DFT results

Formula & Symmetry & Case & Functional & Remark & Result \\
\hline
HgZnTe2(11-20) surface & R3m & film 8.9 angstroms in thickness & hybrid DFT (HSE06) & - & valence band maximum below the vacuum level 5.5 eV \\
Mg8S6SeTe & Cm & - & DFT (PBE) & - & electron effective mass 0.23 mₑ \\
MgZnGe2O6 & C2/c & - & HSE06@PBE & - & theoretical E_gap 4.1 eV \\
Si5C7 & P1 & - & DFT (PBE) & - & hole effective mass (harmonic mean over directions) 0.358 mₑ; arithmetic mean of the Voigt and Reuss shear moduli 155.1 GPa; Hill Young's modulus EH 365.4 GPa; maximum zone-centre vibrational frequency of the computational cell 997.3 cm-1; ΔE_mix vs. P43212 Si and P43212 C 116 meV/atom; Poisson's ratio (Hill) 0.178 \\
In3Al3P2Sb4 & P3m1 & neutral Al-on-In antisite (Al_In) (site 1 of 3), 36-atom host supercell, chemical potentials taken from the elemental phases & DFT (LDA) & doubtful: it includes the strain energy of another functional's geometry & energy of formation -0.1 eV \\
CdI2-type platinum diselenide & - & - & DFT (LDA) & - & density of states within about 0.2 eV of the Fermi energy 0.254 states/eV per atom \\
RuCuAl4 & I422 & - & DFT (r2SCAN) & - & density of states within about 0.4 eV of the Fermi energy 0.452 states/eV per atom \\
HfZr2TiSi4 & Pm & - & LAK & doubtful: it includes the strain energy of another functional's geometry & E_form -0.8 eV/atom \\